Computed values

Crystal; Symmetry; Case; Theory; Remark; Result
CsKS; P4/nmm; -; PET-MAD-S 1.6+D3(BJ) (machine-learned potential); without LO-TO splitting; ω_max(Γ) 190 cm-1
BaAuSn; P-6m2; -; r2SCAN; doubtful: it relaxed to a cell whose proportions differ from the given one's by over 8%; "c13 38.94 GPa; c33 31.07 GPa; c44 20.74 GPa; Hill-averaged Poisson ratio 0.335; vL (polycrystal) 2.685 km/s; transverse acoustic velocity vT in polycrystalline form 1.337 km/s"
VSnPtS6; Cm; -; r2SCAN+D3(BJ); -; calculated band gap Eg 0.00 eV
WSeO6; P312; -; r2SCAN; -; calculated band gap Eg 1.74 eV
Hf3TaMn4; P4/mmm; Bi substituting for Ta, 1 in 4; MS0; -; "D(E) averaged from about 0.4 eV below to about 0.4 eV above EF 0.754 states/eV per atom; spin polarisation in the vicinity of the Fermi level -44.68 %; largest atomic spin magnetic moment 0.769 μB"
InAu2Bi; Pm; -; HISS; -; D(E) averaged from about 0.4 eV below to about 0.4 eV above EF 0.323 states/eV per atom
CaLa2Ir; R-3m; -; optB88-vdW; doubtful: it includes the strain energy of another functional's geometry; formation energy per atom -0.39 eV atom⁻¹
Hg3ZnSe2Te2; R3m; -; MACE-MPA-0 (machine-learned potential); -; formation energy per atom -0.26 eV atom⁻¹